Simulation summary

B4P2AsSb (Pmm2), Ga substituting for B (next to 2 P and 2 Sb), 1 in 16; DFT-HSE06; substitutional energy: 1.33 eV
YSi3 (I4/mmm), titanium substituting for yttrium (site 2 of 2), 25% Ti-doped; mBEEF; density of states within about 0.4 eV of the Fermi energy: 0.427 states/eV per atom
MoMn2Ga (Fm-3m); DFT-PBEsol; atomic volume: 12.5 Å^3/atom
Sc2GeSe4 (R3m); rVV10; density of states within about 0.4 eV of the Fermi energy: 0.188 states/eV per atom
Ba2LuInSe5 (P21), neutral In-on-Lu antisite, 36-atom cell, from the pure elements; AM05 (remark: doubtful: it includes the strain energy of another functional's geometry); formation energy: 3.52 eV
La2PoH4 (R-3m), neutral Po vacancy, 49-atom cell; N12; computed max. energy gap near E_F: 1.113 eV; computed gap between the highest occupied and lowest unoccupied levels: 0.246 eV
MoPd5CuAg (Fmm2); EAM (force field); atomic volume: 15.1 Å^3/atom
Li2BaAs2 (I4/mmm); PET-OMAD-S (machine-learned potential); c44: 35.79 GPa; Poisson's ratio (Hill): 0.178; polycrystalline longitudinal elastic wave velocity v_l: 4.102 km/s; S-wave velocity of the polycrystalline material: 2.567 km/s; θ_D from the mean sound velocity: 303.2 K